DFT results

TiFe3Co8Al4 in Pm-3m by PBEsol => electron-phonon resistivity at 300 K along the direction of highest conductivity 15.54 μΩ-cm
MgBeSiS4 in I-4 by r2SCAN+rVV10 => net magnetization 0.00 μ_B/atom
PbTh2O2 in P-3m1, (01-12) surface by r²SCAN => E_surf 0.79 J/m2
LiBi3 in Pmmm by r²SCAN => E_f -0.13 eV/atom
Ag2ZnGa in Pmm2 by r2SCAN+rVV10 => plasma frequency for light polarized along a 8.04 eV, b-axis plasma energy ħω_p 8.17 eV, ωp,c 7.60 eV, largest principal value of the plasma frequency tensor 8.17 eV
In7Si2O8 in Fm-3m, (111) facet by PBEsol => E_surf 0.12 J/m2
inverse perovskite Ti3InN by r²SCAN => maximum local magnetic moment 0.38 μ_B, magnetization 0.00 T, absolute DOS spin polarization at EF 0.00 %, ferromagnetic stabilization energy relative to the lowest competing magnetic order -8 meV per magnetic atom
Ga4OSe4 in P-3m1 by r²SCAN => crystallographic density Dx 4.64 g/cm3, ΔE vs. competing phases 58 meV atom⁻¹, cohesive energy (E_coh) 3.60 eV/atom
TlCuZn2As2S6 in I222 by r²SCAN => volume per atom 22.0 Å^3/atom
WMoSe2S2 in Pm by r2SCAN+rVV10 => crystallographic density Dx 7.18 g/cm3, ΔE vs. competing phases 22 meV atom⁻¹, cohesive energy (E_coh) 5.12 eV/atom
Cu6GeAs in Fm-3m by LDA => net magnetization 0.00 μ_B/atom
ZnAl2TiN4 in Pmn21 by r²SCAN => bulk elastic modulus 191 GPa
TlAlTe2 in I-42d by HSE06+D3 => calculated smallest direct band-gap energy Eg,dir 2.33 eV, calculated Eg (with SOC) 1.67 eV, crystallographic density Dx 6.13 g/cm3, ΔE vs. competing phases 87 meV atom⁻¹
cubic AlSb, carriers: electrons by a thermal average over PBEsol's bands (fitted to HSE06's, with spin-orbit coupling) => HSE06 conductivity effective mass of electrons 0.349 m₀
PbLaSn2SiP3S12 in P1 by r²SCAN => crystallographic density Dx 3.80 g/cm3, ΔE vs. competing phases 15 meV atom⁻¹, cohesive energy (E_coh) 3.94 eV/atom
CdGa2SiP4 in I-42m, temperature: 300 by Boltzmann equation in r2SCAN => lattice thermal conductivity (κxx + κyy + κzz)/3 at 300 K in r2SCAN 23.7 W/(m K), smallest principal value of the lattice thermal conductivity tensor at 300 K from the Boltzmann transport equation with r²SCAN 20.84 W/(m K), anisotropy factor κ_lat(max)/κ_lat(min) at T = 300 K from the BTE with the r2SCAN meta-GGA 1.21, mean relative spectral width of the phonon modes at 300 K from Boltzmann transport theory at the r²SCAN level 0.67 %, fraction of the phonon thermal conductivity carried by interband tunneling at 300 K (r2SCAN BTE) 0.29 %
Be2SiO4 in I-4, temperature: 300 by r²SCAN => r2SCAN-BTE phonon thermal conductivity at 300 K, maximised over all directions 85.83 W/(m K), isotope-pure κph at T = 300 K, averaged over directions (BTE, r2SCAN) 84.08 W/(m K), proportion of heat-carrying phonon scattering due to four-phonon interactions in an r2SCAN BTE calculation at 300 K 1.6 %, phonon mean free path at 50% cumulative lattice thermal conductivity at 300 K (BTE, r2SCAN) 98.2 nm, κph,a (300 K, r2SCAN BTE) 85.83 W/(m K), b-axis κl at T = 300 K obtained by solving the BTE with the r²SCAN functional 85.83 W/(m K)
PbSn3As4 in Cmmm, spin-orbit: if heavy by the Boltzmann equation for a metal (r2SCAN, scaled by Ziman's formula, with PBEsol's spin-orbit correction) => Ziman resistivity ρe-ph at T = 77 K (r²SCAN plus SOC correction, if any) 3.15 μΩ-cm
YSbSe3 in Pnma, (100) facet by r²SCAN => E_surf 0.13 J/m2
Pb2TiVO6 in I4mm by r2SCAN+U => modulus of elasticity in shear 46 GPa, Young's modulus 113 GPa
ZnAlSbTe in R3m by HSE06 => calculated band-gap energy 2.05 eV
Cs2YBi in Cmcm, start: r²SCAN by G₀W₀@r2SCAN => τe at 2 eV (G₀W₀) 2.0 fs, G0W0 electron inelastic mean free path at 2 eV 0.6 nm, quasihole lifetime at 2 eV from one-shot GW 4.5 fs, hole λ_inel (2 eV, G₀W₀) 1.0 nm, G0W0 electron inelastic mean free path at 5 eV 0.2 nm
MgNi in P4/mmm by r²SCAN => crystallographic density Dx 5.04 g/cm3, ΔE vs. competing phases 59 meV atom⁻¹, cohesive energy (E_coh) 3.27 eV/atom, DOS at EF 0.36 per eV per atom
Ba3Be4Si4B4O21 in Pmn21 by G0W0 with spin-orbit coupling => calculated band-gap energy 9.04 eV
TiMnCo4Zn2 in P4/mmm by PBEsol => net magnetization 0.41 μ_B/atom
CuAuWTe4 in P21/m by r²SCAN => modulus of elasticity in shear 11 GPa, Young's modulus 28 GPa
MoOF3 in Cm by r2SCAN+U+rVV10 => volume per atom 12.4 Å^3/atom
FePtO2 in R-3m by r2SCAN+U => crystallographic density Dx 10.11 g/cm3, ΔE vs. competing phases 72 meV atom⁻¹, DOS at EF 0.11 per eV per atom
WMoS4 in P-6m2, carriers: holes by a thermal average over PBEsol's bands (fitted to HSE06's) => hole transport effective mass m*σ from HSE06 bands 0.599 m₀
Y2HfN3 in Immm by r²SCAN => smallest principal value of ħω_p 5.13 eV, second-highest principal plasma energy divided by the highest 0.96, total solar absorptance of a smooth, flat surface 41 %, visible light transmittance of a film 10 nm thick 94 %, −ε1/ε2 at 633 nm 1.66, reflectivity at 633 nm 58 %
RhH3 in P4/nmm by HSE06, intrinsic part, bands filled at 300 K => intrinsic spin Hall conductivity calculated with HSE06 -4 ħ/e S/cm, collinear spin Hall conductivity from HSE06 with spins parallel to the spin current 1 ħ/e S/cm
PaB12 in Fm-3m, (100) surface by r²SCAN => E_surf 3.07 J/m2